DFT results

At the PBEsol level, rhombohedral NpSbO$_6$ (R$\bar{3}$) shows a ρ of 6.57 g/cm3.

At the r2SCAN level, Li3Sc(BO3)2 (C2) shows a ρ of 2.70 g/cm3 and an energy of cohesion of 5.94 eV atom⁻¹.

According to r2SCAN, cubic NaMgBO$_3$ (P2$_1$3) has a ρ of 2.61 g/cm3 and an energy of cohesion of 5.53 eV atom⁻¹.

At the r²SCAN+rVV10 level, rhombohedral Rb$_2$LuInF$_6$ (R3) shows a ρ of 4.90 g/cm3, a ΔE vs. competing phases of 89 meV atom⁻¹ and an energy of cohesion of 4.73 eV atom⁻¹.

At the r²SCAN+D4 level, tetragonal ordered Ga$_{0.5}$Al$_{0.5}$Br$_2$ (I4$_1$/a) shows a ρ of 3.72 g/cm3 and a ΔE vs. competing phases of 28 meV atom⁻¹.

According to r²SCAN+rVV10, cubic Rb$_2$LiAlH$_6$ (Fm$\bar{3}$m) has a ρ of 2.71 g/cm3, a ΔE vs. competing phases of 23 meV atom⁻¹ and an energy of cohesion of 2.46 eV atom⁻¹.

According to r2SCAN, La2ZnO2S2 (P42/nmc) has a ρ of 5.40 g/cm3, a ΔE vs. competing phases of 52 meV atom⁻¹ and an energy of cohesion of 5.69 eV atom⁻¹.

According to r2SCAN, AcIr (Pnma) has a ρ of 13.19 g/cm3, a ΔE vs. competing phases of 40 meV atom⁻¹, an energy of cohesion of 5.94 eV atom⁻¹ and a total density of states (TDOS) at E$_F$ of 0.32 per eV per atom.

At the r2SCAN level, B2 TiRe shows a ρ of 13.00 g/cm3, an energy of cohesion of 6.54 eV atom⁻¹ and a total density of states (TDOS) at E$_F$ of 0.71 per eV per atom.

According to r2SCAN, vacancy-ordered double perovskite thallium zirconium chloride has a ρ of 4.64 g/cm3, a ΔE vs. competing phases of -81 meV atom⁻¹ and an energy of cohesion of 3.73 eV atom⁻¹. Measurements on it find a density of 4.65 g/cm³.

According to PBEsol, monoclinic BiCuO$_2$ (C2/m) has a ρ of 7.51 g/cm3.

At the r2SCAN level, trigonal YGa$_2$Si$_2$ (P$\bar{3}$m1) shows a ρ of 4.70 g/cm3, a ΔE vs. competing phases of 117 meV atom⁻¹, an energy of cohesion of 4.17 eV atom⁻¹ and a total density of states (TDOS) at E$_F$ of 0.25 per eV per atom.

At the PBEsol level, tetragonal Ca$_2$HgAl$_2$ (I4/mmm) shows a ρ of 4.29 g/cm3 and a total density of states (TDOS) at E$_F$ of 0.67 per eV per atom.

According to r2SCAN, Mg2TiB6 (P6/mmm) has a ρ of 3.23 g/cm3, a ΔE vs. competing phases of 18 meV atom⁻¹, an energy of cohesion of 5.50 eV atom⁻¹ and a total density of states (TDOS) at E$_F$ of 0.21 per eV per atom.

At the LDA level, ThAs2 (P4/nmm) shows a ρ of 9.24 g/cm3 and a total density of states (TDOS) at E$_F$ of 0.34 per eV per atom.

At the r2SCAN level, orthorhombic LiTiIr$_2$ (Cmcm) shows a ρ of 13.58 g/cm3, a ΔE vs. competing phases of 43 meV atom⁻¹, an energy of cohesion of 5.80 eV atom⁻¹ and a total density of states (TDOS) at E$_F$ of 0.37 per eV per atom.

At the r2SCAN level, CsScTe3 (Cmcm) shows a ρ of 4.80 g/cm3, a ΔE vs. competing phases of 61 meV atom⁻¹ and an energy of cohesion of 3.45 eV atom⁻¹.

At the r²SCAN+rVV10 level, CaSiH (R-3m) shows a ρ of 2.19 g/cm3, a ΔE vs. competing phases of 27 meV atom⁻¹, an energy of cohesion of 3.67 eV atom⁻¹ and a total density of states (TDOS) at E$_F$ of 0.13 per eV per atom.

At the optB86b-vdW level, rhombohedral GST124 (GeSb$_2$Te$_4$) (R3m) shows a ρ of 6.30 g/cm3. Experimentally, GeSb2Te4 (stable, layered, R-3m) has a density of 6.467 g/cm³ (calculated from lattice parameters).

According to r2SCAN, trigonal ZnGeTeO$_6$ (P312) has a ρ of 6.19 g/cm3, a ΔE vs. competing phases of 7 meV atom⁻¹ and an energy of cohesion of 4.17 eV atom⁻¹.

At the r2SCAN level, γ-titanium aluminide shows a ρ of 3.87 g/cm3, a ΔE vs. competing phases of -21 meV atom⁻¹, an energy of cohesion of 4.58 eV atom⁻¹ and a total density of states (TDOS) at E$_F$ of 0.78 per eV per atom. When TiAl (L1_0, P4/mmm) is measured, the cohesive energy is 4.51 eV per atom. When TiAl (γ, L1_0, P4/mmm) is measured, the density is 3.837 g/cm³.

According to PBE, hexagonal KPt$_3$AlSi (P$\bar{6}$m2) has a ρ of 10.29 g/cm3, a ΔE vs. competing phases of 56 meV atom⁻¹, an energy of cohesion of 4.89 eV atom⁻¹ and a total density of states (TDOS) at E$_F$ of 0.23 per eV per atom.

According to PBE, trigonal ScBe$_2$P$_2$ (P$\bar{3}$m1) has a ρ of 2.94 g/cm3, a ΔE vs. competing phases of 0 meV atom⁻¹, an energy of cohesion of 4.45 eV atom⁻¹ and a total density of states (TDOS) at E$_F$ of 0.31 per eV per atom.

According to r2SCAN, SiO2 (Pna21) has a ρ of 1.94 g/cm3, a ΔE vs. competing phases of 16 meV atom⁻¹ and an energy of cohesion of 6.46 eV atom⁻¹. In experiments on SiO2 (hexagonal), the density is 2650 kg/m³ (298 K). In experiments on SiO2 (phase not stated), the cohesive energy is 445.8 kcal/mol (crystalline).

At the r2SCAN level, Cr2MnB12 (Pnnm) shows a ρ of 4.40 g/cm3, a ΔE vs. competing phases of 2 meV atom⁻¹, an energy of cohesion of 5.89 eV atom⁻¹ and a total density of states (TDOS) at E$_F$ of 0.15 per eV per atom.

At the r²SCAN+rVV10 level, tetragonal BaPt$_2$In$_2$ (I4/mmm) shows a ρ of 10.53 g/cm3, a ΔE vs. competing phases of 12 meV atom⁻¹, an energy of cohesion of 4.72 eV atom⁻¹ and a total density of states (TDOS) at E$_F$ of 0.56 per eV per atom.

According to PBEsol, hexagonal Ru$_2$BH (P6$_3$/mmc) has a ρ of 10.02 g/cm3 and a total density of states (TDOS) at E$_F$ of 0.67 per eV per atom.

According to r²SCAN+rVV10, orthorhombic CsKTeS$_2$ (Cmc2$_1$) has a ρ of 3.73 g/cm3 and an energy of cohesion of 3.08 eV atom⁻¹.

According to r2SCAN, cubic Ca$_3$Bi$_2$Ti$_3$O$_{12}$ (Ia$\bar{3}$d) has a ρ of 5.15 g/cm3, a ΔE vs. competing phases of 75 meV atom⁻¹ and an energy of cohesion of 5.78 eV atom⁻¹.

According to r2SCAN, monoclinic Y$_2$Ti$_3$O$_9$ (Cc) has a ρ of 4.60 g/cm3, a ΔE vs. competing phases of 27 meV atom⁻¹ and an energy of cohesion of 6.98 eV atom⁻¹.

At the r²SCAN+rVV10 level, orthorhombic K$_2$LiBAs$_2$ (Cccm) shows a ρ of 2.61 g/cm3 and an energy of cohesion of 3.09 eV atom⁻¹.

At the r2SCAN level, NaRa(CO3)F (P-6) shows a ρ of 5.18 g/cm3 and an energy of cohesion of 5.32 eV atom⁻¹.